According to r2SCAN+rVV10, C15 MgCu2 (111) deposited on cubic BaF2 (111) has a shortest distance across of 2.00 Å and an interface dipole of 1.66 eV.
At the r2SCAN+rVV10 level, Fd-3m ScNi2(110) on Ia-3 In2O3(110) shows a shortest distance across of 1.97 Å and an interface dipole of -0.46 eV.
According to r2SCAN+rVV10, hexagonal Ti2AlC (0001) deposited on rhombohedral InF3 (0001) has a shortest distance across of 2.10 Å and an interface dipole of -1.04 eV.
According to r2SCAN+rVV10, tetragonal Mo2B (001) deposited on tetragonal WO3 (001) has a shortest distance across of 2.02 Å and an interface dipole of -0.84 eV.
At the r2SCAN+rVV10 level, P6/mmm TiB2(10-11) on P-4m2 InGaAs2(100) [zincblende (110)] shows a shortest distance across of 2.07 Å and an interface dipole of 0.15 eV.
According to r2SCAN+rVV10, Pm-3m HoHg(110) on R-3m CdCN2(01-12) has a shortest distance across of 2.29 Å and an interface dipole of 0.41 eV.
According to r2SCAN+rVV10, I4/mcm TiSb2(110) on P41212 SiO2(101) has a shortest distance across of 2.00 Å and an interface dipole of -2.14 eV.
At the r2SCAN+rVV10 level, Im-3m Mo(110) on Fd-3m La2Hf2O7(110) shows a shortest distance across of 2.04 Å and an interface dipole of 1.85 eV.
At the r2SCAN+rVV10 level, hexagonal MoN (11-20) deposited on monoclinic Nb2O5 (100) shows a shortest distance across of 2.01 Å and an interface dipole of -1.24 eV.
At the r2SCAN+rVV10 level, δ-NbN (100) deposited on trigonal CuScS2 (11-20) shows a shortest distance across of 2.20 Å and an interface dipole of -1.13 eV.
According to r2SCAN+rVV10, orthorhombic Cu3Sn (001) deposited on trigonal CaZn2As2 (10-11) has a shortest distance across of 2.43 Å and an interface dipole of 0.68 eV.
According to r2SCAN+rVV10, Pm-3m ThTe(100) on I41/amd TiO2(112) has a shortest distance across of 2.22 Å and an interface dipole of -1.33 eV.
According to r2SCAN+rVV10, 413 MAX phase AlTi4N3 (0001) deposited on zinc-blende ZnTe (100) has a shortest distance across of 2.60 Å and an interface dipole of 1.07 eV.
According to r2SCAN+rVV10, cubic YB12 (100) deposited on scheelite-type CaZnF4 (001) has a shortest distance across of 1.54 Å and an interface dipole of 0.45 eV.
According to r2SCAN+rVV10, orthorhombic Co2Si (001) deposited on trigonal Te (10-10) has a shortest distance across of 2.41 Å and an interface dipole of 0.07 eV.
At the r2SCAN+rVV10 level, Fm-3m Ir(100) on I-42d CaGeN2(001) shows a shortest distance across of 2.01 Å and an interface dipole of 1.70 eV.
According to r2SCAN+rVV10, B2 TbMg (100) deposited on cubic SrTiO3 (100) has a shortest distance across of 2.39 Å and an interface dipole of -1.00 eV.
According to r2SCAN+rVV10, fcc Pd (110) deposited on orthorhombic MgGeN2 (010) has a shortest distance across of 2.05 Å and an interface dipole of 0.42 eV.
At the r2SCAN+rVV10 level, tetragonal Ta4N5 (100) deposited on orthorhombic CaB2O4 (101) shows a shortest distance across of 2.05 Å and an interface dipole of 0.50 eV.
At the r2SCAN+rVV10 level, tetragonal CoPt (101) deposited on cubic BaSe (100) shows a shortest distance across of 2.66 Å and an interface dipole of 2.28 eV.
At the r2SCAN+rVV10 level, tetragonal MnGa (110) deposited on trigonal CaMg2Sb2 (0001) shows a shortest distance across of 2.63 Å and an interface dipole of 1.23 eV.
According to r2SCAN+rVV10, Im-3m W(110) on R-3m Sb2Te2Se(0001) has a shortest distance across of 2.68 Å and an interface dipole of 0.57 eV.
According to r2SCAN+rVV10, TiSi2 (111) [Fddd] deposited on tetragonal Zr3GeO8 (103) has a shortest distance across of 1.69 Å and an interface dipole of 0.14 eV.
According to r2SCAN+rVV10, CsCl-type HoHg (110) deposited on α-GaGeTe (0001) has a shortest distance across of 3.07 Å and an interface dipole of -0.25 eV.